First-principles data

rhombohedral SnGeSeTe (R3m, rhombohedral), (010) slab, 6.3 Å thick film
functional: LDA
remark: doubtful: it includes the strain energy of another functional's geometry
surface energy per unit area: 0.5 J m-2

BaAl2Te4 (P4/nbm), (101) surface, 5.2 Å film
functional: WC
remark: doubtful: it includes the strain energy of another functional's geometry
surface energy per unit area: 0.3 J m-2

orthorhombic bismuth trifluoride (Cmcm, orthorhombic), (001) slab, 10.9 Å thick film
functional: PET-MAD-S 1.6 (machine-learned potential)
surface energy per unit area: 0.4 J m-2

orthorhombic La4GeP2 (Cmcm, orthorhombic), (110) slab, 8.1 Å thick film
functional: vdW-DF3-opt2
remark: doubtful: it includes the strain energy of another functional's geometry
surface energy per unit area: 1.2 J m-2

hexagonal CaAu3Zn3 (P63/m, hexagonal), (0001) slab, 8.4 Å thick film
functional: PET-OMat-S (machine-learned potential)
surface energy per unit area: 0.7 J m-2

TiVO4 (Imm2), (010) surface, 3.8 Å film
functional: CHGNet 0.3.0 (machine-learned potential)
surface energy per unit area: 0.4 J m-2

rhombohedral Cu3Al2 (R-3m, rhombohedral), (10-11) slab, 9.3 Å thick film
functional: r2SCAN-L
remark: doubtful: it includes the strain energy of another functional's geometry
surface energy per unit area: 1.3 J m-2

Sc5GeTe4 (I4/m), (100) surface, 9.1 Å film
functional: PET-OMat-S (machine-learned potential)
surface energy per unit area: 0.7 J m-2

tetragonal Ba2Sr4Bi3O2 (I4/mmm, tetragonal), (101) slab, 9.9 Å thick film
functional: MACE-MPA-0 (machine-learned potential)
surface energy per unit area: 0.5 J m-2

tetragonal ZrCd (P4/nmm, tetragonal), (110) slab, 8.7 Å thick film
functional: PET-OMAD-S (machine-learned potential)
surface energy per unit area: 1.4 J m-2

orthorhombic Au3Al2 (Pnma, orthorhombic), (100) slab, 17.9 Å thick film
functional: LDA
remark: doubtful: it includes the strain energy of another functional's geometry
surface energy per unit area: 1.5 J m-2

tetragonal Zr4Zn3Al (P4/mmm, tetragonal), (110) slab, 4.3 Å thick film
functional: r2SCAN+SOC
remark: doubtful: it includes the strain energy of another functional's geometry
surface energy per unit area: 1.7 J m-2